At the PET-OMat-S (machine-learned potential) level, AuClRb$_2$ [#123] shows a K$_0$ of 14 GPa.